Calculated properties

According to AM05, In₂BiSbS₄ (#10) (remark: doubtful: it includes the strain energy of another functional's geometry) has a ΔH_mix relative to InBiS₂ (R3̄m) and InSbS₂ (R3̄m) of -1.014 meV/atom.
At the DFT-PBEsol level, In₄BiSb₃S₈ (#166) (remark: doubtful: the cell and its end members may not have kept one structure) shows a ΔH_mix relative to InBiS₂ (R3̄m) and InSbS₂ (R3̄m) of -0.530 meV/atom.